Calculated properties

At the transition-state theory on HSE06-D3(BJ)//r²SCAN+rVV10 level, the reaction [C4H9O3P]H* + HfCp(NMe2)3 → [C4H9O3P]Hf(C5H5)(NMe2)2* + HNMe2 (HfCp(NMe2)3 = (cyclopentadienyl)tris(dimethylamido)hafnium) at a full inhibitor layer of butylphosphonic acid (bound by BuPO3H2 + OH* → PC4H10O3* + H2O; 3.4 per nm²), less one molecule per cell, on amorphous SiO2 with 4.1 OH per nm² (1.45 nm² cell, gas at 10 Pa) (remark: not checked against measurements; an upper limit; one patch of a glass that a learned potential made; the slab has a lower form; with estimated vibrations) shows a log10 of the net rate per site in s⁻¹ at 150 °C, for this reaction in the absence of competing ones of 4.1, a log10 of the net rate per site in s⁻¹ at 250 °C, for this reaction in the absence of competing ones of 4.1 and a log10 of the net rate per site in s⁻¹ at 350 °C, for this reaction in the absence of competing ones of 4.0.
According to transition-state theory on rev-vdW-DF2//r²SCAN+rVV10, the reaction RuO4 → RuO3* + O* at a full inhibitor layer of C6H6 (bound by C6H6 → C6H6*; 2.5 per nm²) on clean Ru(0001) surface (in-plane cell area 1.57 nm², pressure of the gas 10 Pa) (remark: not checked against measurements; an upper limit; includes a rearrangement of the surface; the inhibitors move aside, over an unknown barrier; with estimated vibrations) has a log10 of the net rate per site in s⁻¹ at 150 °C, for this reaction in the absence of competing ones of 4.3, a log10 of the net rate per site in s⁻¹ at 250 °C, for this reaction in the absence of competing ones of 4.3 and a log10 of the net rate per site in s⁻¹ at 350 °C, for this reaction in the absence of competing ones of 4.2.
According to transition-state theory on HSE06-D3(BJ)//r²SCAN+rVV10, the reaction Ru(PhEt)(Et-chd) → Ru(PhEt)* + Et-chd (Ru(PhEt)(Et-chd) = (1-ethyl-1,4-cyclohexadiene)(ethylbenzene)ruthenium) on OH/NH-covered β-Si3N4(0001), with 6.0 OH nm⁻² and 6.0 NH nm⁻² (in-plane cell area 1.50 nm², pressure of the gas 10 Pa) (remark: r2SCAN+rVV10 missed its lab check on sticking probabilities; a lower path may exist; from a constrained structure, not a true saddle; the slab has a lower form; with estimated vibrations) has a log10 of the net rate per site in s⁻¹ at 150 °C, for this reaction in the absence of competing ones of -24.4, a log10 of the net rate per site in s⁻¹ at 250 °C, for this reaction in the absence of competing ones of -20.1, a log10 of the net rate per site in s⁻¹ at 350 °C, for this reaction in the absence of competing ones of -17.2 and a log10 of the net rate per site in s⁻¹ at 450 °C, for this reaction in the absence of competing ones of -15.1.
According to transition-state theory on r²SCAN+rVV10, the reaction [C4H12NSi]* + Hf(NMe2)4 → NMe2* + [C4H12NSi]Hf(NMe2)3* (Hf(NMe2)4 = tetrakis(dimethylamido)hafnium) at a full inhibitor layer of (dimethylamino)trimethylsilane (bound by SiMe3(NMe2) → SiC4H12N* + CH3*; 0.9 per nm²) on unpassivated a-Al2O3 slab without adsorbates (in-plane cell area 1.11 nm², pressure of the gas 10 Pa) (remark: not checked against measurements; a higher saddle may lie on the way; an unconfirmed saddle; one patch of a glass that a learned potential made; the product can fall back, so it assumes a further step that takes 1 s; with estimated vibrations) has a log10 of the net rate per site in s⁻¹ at 150 °C, for this reaction in the absence of competing ones of -6.8, a log10 of the net rate per site in s⁻¹ at 250 °C, for this reaction in the absence of competing ones of -8.8 and a log10 of the net rate per site in s⁻¹ at 350 °C, for this reaction in the absence of competing ones of -10.2.